Li₃TbEr₂Se₆ [No. 12] by r2SCAN shifted to the HSE06 gap → long-wavelength index of refraction 2.47, high-frequency dielectric constant 6.08, n(589 nm) 2.63, long-wavelength Δn 0.110, optical birefringence at 589 nm 0.150, threshold energy for direct absorption of 1 per micrometer 3.56 eV
RbPo [Pbam] by r2SCAN+rVV10 shifted to the HSE06 gap → long-wavelength index of refraction 2.81, high-frequency dielectric constant 7.92, n(589 nm) 2.59, long-wavelength Δn 1.085, optical birefringence at 589 nm 1.085, threshold energy for direct absorption of 1 per micrometer 1.65 eV
Rb₃PmSb₂Te₆ [No. 12] by r2SCAN+rVV10 shifted to the HSE06 gap → long-wavelength index of refraction 3.14, high-frequency dielectric constant 9.83, n(589 nm) 5.04, long-wavelength Δn 0.439, optical birefringence at 589 nm 2.268, threshold energy for direct absorption of 1 per micrometer 2.07 eV
C₃H₈NO₅P [No. 14] by r2SCAN+rVV10 shifted to the HSE06 gap → long-wavelength index of refraction 1.57, high-frequency dielectric constant 2.47, n(589 nm) 1.58, long-wavelength Δn 0.023, optical birefringence at 589 nm 0.026, V-number 74